DFT results

At the TASK level, the point defect Va_B^{×} (site 1 of 2) in ordered In0.5Al0.5BN2 in Pm, #6 (32 atoms/cell) shows a total spin magnetic moment of the cell of 3 μ_B and a largest single-site spin moment (m_max) of 0.297 μ_B. According to r²SCAN, the point defect Hg_In (site 1 of 3) in Sc2In3GaN6 in P3m1, #156 (1 out of 9) has a total spin magnetic moment of the cell of 1 μ_B and a largest single-site spin moment (m_max) of 0.121 μ_B. At the r2SCAN+rVV10 level, I substituting for S (site 2 of 5) in Hf4ZrS5Se5 in P3m1 (1 in 15) (remark: doubtful) shows a total spin magnetic moment of the cell of 0.458 μ_B and a largest single-site spin moment (m_max) of 0.090 μ_B. According to r²SCAN, the point defect Ca_La (4-fold site) in La3NbO7 in Cmcm, #63 (8.33% Ca doping) has a total spin magnetic moment of the cell of 1 μ_B and a largest single-site spin moment (m_max) of 0.118 μ_B. According to r²SCAN, a neutral Zn vacancy in wurtzite ZnS in P63mc (36-atom cell) (remark: doubtful: the moment doesn't fit the electron count, so bands are partly filled on this k-mesh) has a total spin magnetic moment of the cell of 1.25 μ_B and a largest single-site spin moment (m_max) of 0.173 μ_B. According to r²SCAN, the point defect Va_Cl^{×} (2-fold site) in Cs2AgCl7 in C2/m, #12 (30 atoms/cell) has a total spin magnetic moment of the cell of 1 μ_B and a largest single-site spin moment (m_max) of 0.266 μ_B. According to rev-vdW-DF2, Cd substituting for Bi in Bi2O2Se in I4/mmm (1 in 10) (remark: doubtful: a missing or small moment may come from starting with too little spin, or none) has a total spin magnetic moment of the cell of 0.001 μ_B and a largest single-site spin moment (m_max) of 0.000 μ_B. At the DFT-LDA level, the point defect Al_As^{×} (site 4 of 4) in ordered Ga0.6Al0.4P0.2As0.8 in P1, #1 (30 atoms/cell) (remark: doubtful) shows a total spin magnetic moment of the cell of 0.000 μ_B.